DFT results

Within PBE, tetragonal ZrNiP$_2$ (P4/nmm) is found to have an E$_{form}$ of -0.98 eV per atom.